When the complex formed by a Cr interstitial and a substitutional Sn atom in diamond cubic Si in Fd-3m (charge +1, spin 5/2, about C2v symmetry, nucleus: Si with 4 Si at 2.32 to 2.36 Å, 4.83 Å from the atom with the most spin, mean of 2 alike) is calculated with HSE06 (remark: the isotropic part lacks core polarization), the principal ²⁹Si hyperfine value (smallest in size) is -3.53 MHz, the principal ²⁹Si hyperfine value (middle in size) is -3.55 MHz and the principal ²⁹Si hyperfine value (largest in size) is -4.31 MHz. We ran r2SCAN+rVV10 on the band of the antisymmetric C-H stretch of CH3 bonded to Al and Ir (the lower in wavenumber of 2 such; one mode per cell) at the reacting site before the step Cl* + AlMe2* → AlMe2Cl (earlier: AlMe2Cl monomer dissociates at its bond to Cl) on bare (111)-oriented Ir (in-plane cell area of 1.0 nm²) (remark: such values missed their lab check in r2SCAN+rVV10) and found that its harmonic wavenumber is 3026 cm-1, its anharmonic wavenumber (Morse estimate) is 2894 cm-1 and its harmonic wavenumber with D in place of H is 2241 cm-1. We ran HISS on Sc on Zn's site in ZnTe in F-43m (net spin 0 μB at charge +1 and 1 μB at charge 0) (remark: such barriers missed their lab check, and real ones can be far lower) and found that its classical capture barrier from the configuration-coordinate curves (electron capture at charge +1) is 0.71 eV, its Marcus capture barrier (electron capture at charge +1) is 0.64 eV and its Marcus capture barrier (hole capture at charge 0) is 2.46 eV. We ran DD-RSH-CAM on a W interstitial in cubic Zn₃MgSe₄ in P-43m (alloy with ordered site occupancies) (remark: a lower state may be missing; spin-orbit coupling matters here, and is left out; less sure for a partly filled d or f shell; this method missed its lab check) and found that its transition level above valence band (+3/+2) is 1.35 eV, its transition level below conduction band (+3/+2) is 2.02 eV, its transition level above valence band (+2/+1) is 2.15 eV, its transition level below conduction band (+2/+1) is 1.22 eV, its transition level above valence band (+1/0) is 2.84 eV and its transition level below conduction band (+1/0) is 0.53 eV.